DFT results

Q: What does HSE06 give for Hg2Cd3SSe4 [R3m]?
A: The ρ is 6.330 g/cc, the mean distance to the closest neighbouring atom is 2.631 Å, the unit-cell edge length a is 4.319 Å, the unit cell dimension c is 52.93 Å and the average of the 4 shortest interatomic distances from the Cd site is 2.646 Å.

Q: What does WC give for Ag₂Nb₂S₅Se [Cm, No. 8]?
A: The calculated band gap Eg is 0.00 eV.

Q: What does BEEF-vdW give for Hf₃Ti₂W [P4/mmm, No. 123]?
A: The ΔHf is 0.14 eV/atom.

Task: estimate the MACE-MPA-0 (machine-learned potential) result for HfCrAl6 [P4/mmm] (remark: without LO-TO splitting).
Answer: highest-frequency Γ mode without LO–TO splitting 329 cm⁻¹

Q: What does mBJ give for calcium tetraborate [Cmcm, No. 63]?
A: The effective mass of electrons is 1.72 mₑ.

Task: estimate the r2SCAN+SOC result for Si₄TaTi₂W₄Zr [Amm2, No. 38].
Answer: average DOS within approximately ±0.4 eV of the Fermi level 0.641 states/eV per atom

Q: What does rVV10 give for C₁₂H₄F₄Cl₂O₂ [P1̄, No. 2] (at 4 GPa)?
A: The lowest Γ-point phonon frequency excluding acoustic modes (imaginary reported as negative) is 61.02 cm⁻¹.

Q: What does N12 give for CuFeGa₈Rh₆ [I4/mmm, No. 139]?
A: The average DOS within approximately ±0.4 eV of the Fermi level is 0.411 states/eV per atom, the spin polarization around the Fermi energy is 1.05 % and the highest spin moment of any atom is 1.292 Bohr magnetons.